Computed values

- (001)Si/SiO2 structure (model no. 2), added F atom (bonded to 1 Si at 1.61 Å; 0.3 Å into the Si from the interface) at an O vacancy with added 2 F (charge 0; 0.4 Å into the amorphous SiO2 from the interface) in a stack: r2SCAN ΔSCF on HSE06 geometries (remark: atoms' shifts narrowly missed their lab check; one small model of the interface) F 1s binding energy relative to the Si valence band maximum, calibrated to one experimental peak 685.22 eV
- α-cristobalite SiO2(101) with 4.9 single silanols per nm², F atom (bonded to P; one of 5 alike) of intact adsorbed PF5, coverage 0.61 per nm²: r2SCAN ΔSCF on r2SCAN+rVV10 geometries (remark: its lab check passed, but had no case like this; at best metastable, as a reacted form is lower) binding energy Eb of the fluorine 1s level with respect to the vacuum level of the surface without adsorbates (calibrated to one measured line) 693.08 eV
- hydroxylated (-111) surface of monoclinic HfO2 with 2.3 terminal and 2.3 bridging OH groups per nm², F atom (bonded to Cl) of intact adsorbed ClF3, surface concentration Γ = 0.76 nm⁻²: PBEsol ΔSCF on r2SCAN+rVV10 geometries (remark: its lab check passed, but had no case like this; partly dissociated, with a bond stretched by over 18%; at best metastable, as a reacted form is lower; less sure, as electrons probably drifted into a level that the hole pulls down) binding energy Eb of the fluorine 1s level with respect to the vacuum level of the surface without adsorbates (calibrated to one measured line) 689.17 eV
- adsorbate-free (111) surface of CoSi2 with Si/Co/Si as its top three atomic layers, F atom (bonded to Si of the surface; one of 3 alike) of reacted NF3 (split into N (on Co and Si) and 3 × F (on Si)), surface concentration Γ = 0.91 nm⁻²: RPBE ΔSCF on r2SCAN+rVV10 geometries (remark: its lab check passed, but had no case like this; other products may be lower) binding energy Eb of the fluorine 1s level with respect to the Fermi energy after calibration to one experimental line 684.80 eV
- Si(100)-p(2×2) (clean, buckled dimers), F atom (bonded to C, and to Si of the surface) of intact adsorbed CH3F, surface concentration Γ = 0.85 nm⁻²: HSE06 ΔSCF on r2SCAN+rVV10 geometries (remark: less sure, as electrons probably drifted into a level that the hole pulls down) binding energy Eb of the fluorine 1s level with respect to the vacuum level of the surface without adsorbates (calibrated to one measured line) 692.48 eV
- amorphous InGaZnO4 surface with OH at an areal density of 6.9 nm⁻², F atom (in F5W; bonded to W; accepting an H bond from O; one of 4 alike) of the adsorbed product of the step O-H* + WF6 → O-WF5* + HF, surface concentration Γ = 0.86 nm⁻²: PBEsol ΔSCF on r2SCAN+rVV10 geometries (remark: its lab check passed, but had no case like this; one small patch, and a learned potential made the glass; the surface is metastable, as it has a lower form; the product may have lower forms) binding energy Eb of the fluorine 1s level with respect to the vacuum level of the surface without adsorbates (calibrated to one measured line) 689.86 eV
- pristine RuAl (110) facet, F atom (bonded to C) of intact adsorbed CF, surface concentration Γ = 1.00 nm⁻²: RPBE ΔSCF on r2SCAN+rVV10 geometries (remark: its lab check passed, but had no case like this; at best metastable, as a reacted form is lower) binding energy Eb of the fluorine 1s level with respect to the Fermi energy after calibration to one experimental line 685.98 eV
- pristine TiN (100) facet, F atom (bonded to Ti of the surface) of adsorbed atomic F, surface concentration Γ = 0.86 nm⁻²: RPBE ΔSCF on r2SCAN+rVV10 geometries (remark: its lab check passed, but had no case like this) binding energy Eb of the fluorine 1s level with respect to the Fermi energy after calibration to one experimental line 683.96 eV